Simulation summary

| Formula | Symmetry | System | Functional | Remark | Result |
|---|---|---|---|---|---|
| VTiHfN$_{3}$ | P3m1 | O-on-N substitution (next to 3 Hf and 3 Ti), with 16.7% oxygen | r2SCAN | - | density of states within about 0.4 eV of the Fermi level 0.500 states/eV per atom |
| GaP | - | (110) surface slab, film thickness ~12 Å | PBEsol | - | electron affinity 4.2 eV |
| Nb$_{2}$CN | P$\bar{3}$m1 | neutral B interstitial, 48-atom supercell | PBE | - | density of states within about 0.4 eV of the Fermi level 0.355 states/eV per atom |
| tetragonal AuCsI$_{3}$ perovskite | - | - | MACE-MPA-0 (machine-learned potential) | - | formation energy -0.9 eV per atom |
| Ga$_{2}$In$_{2}$Sb$_{3}$P | R3m | - | SevenNet-l3i5 (machine-learned potential) | - | elastic constant C44 15.89 GPa; highest zone-centre vibration of the computed cell 327.6 cm⁻¹; Poisson's ratio (Hill average) 0.285; Vickers hardness (empirical estimate) 2.752 GPa; longitudinal speed of sound in a polycrystal 3.410 km/s; transverse speed of sound in a polycrystal 1.871 km/s |
| (001) pseudobrookite-type Ti$_{3}$O$_{5}$ surface | - | 14.9 Å thick film | PBE | - | magnetic moment 0.0 μB per atom |
| BiAs$_{3}$Sb$_{4}$Se$_{6}$Te$_{6}$ | Pm | - | r2SCAN+rVV10 | doubtful: it includes the strain energy of another functional's geometry | formation energy -0.1 eV per atom |
| (111) L12 Zn$_{3}$Nb surface | Pm$\bar{3}$m | 4.5 Å thick film | PBE | - | density of states within about 0.2 eV of the Fermi level 0.889 states/eV per atom |
| GeSi$_{2}$O$_{6}$ | C2 | neutral vacancy on the O sublattice (site 1 of 3), 36-atom supercell | PBE | - | mean outward shift of the defect site's first shell of neighbours -0.286 Å; largest shift of a host atom 0.426 Å |
| AlNO4 | I-4 | - | SevenNet-l3i5 (machine-learned potential) | - | formation energy -1.0 eV per atom |
| Na4HF3 | Pm-3m | - | r2SCAN+D3(BJ) | - | shear modulus (Hill average) 32.98 GPa; Young's modulus (Hill average) 80.49 GPa; energy of mixing from NaF and NaH in the Fm-3m structure 3.732 meV/atom; Poisson's ratio (Hill average) 0.220; longitudinal speed of sound in a polycrystal 6.016 km/s; transverse speed of sound in a polycrystal 3.603 km/s |
| Cd$_{3}$TeS$_{2}$ | Cmc2$_{1}$ | - | PBEsol | - | volume 28 Å³ per atom |